Calculated properties

Task: estimate the DFT-LDA result for GeCl₃F₃Si (space group C2/m) (at 3 GPa).
Answer: mean electron effective mass 0.83 m_e

Task: estimate the GGA-PBEsol result for Sc₃PTe₂ (space group C2/c).
Answer: density of states within about 0.4 eV of the Fermi level 0.508 states/eV per atom

Q: What does PET-OMat-S (machine-learned potential) give for Fe₅Ga₃ (space group Cmmm) (remark: doubtful: it relaxed to a cell whose proportions differ from the given one's by over 8%; without LO-TO splitting)?
A: The highest zone-center phonon frequency is 284 cm-1.

Task: estimate the HSE result for Mn₆PtAl (space group Pm3̄).
Answer: net magnetic moment 2.97 μB/atom

Task: estimate the r²SCAN result for TiTa₂Mo (space group Fm3̄m).
Answer: lattice constant a 6.484 Å, density 12.32 g/cm³ and mean distance to the nearest neighbour 2.808 Å

Q: What does MACE-MPA-0 (machine-learned potential) give for PuOs2 (space group P63/mmc)?
A: The formation energy is -0.19 eV/atom.

Task: estimate the DFT-LDA result for WCl3Br (space group C2/m) (remark: doubtful: the gap is so narrow that the bands may be crossed or inverted).
Answer: theoretical band gap 0.07 eV

Task: estimate the mTASK result for tetragonal CaTiO₃ (-2.25% uniaxial strain along [001]) (remark: doubtful).
Answer: mean electron effective mass 0.79 m_e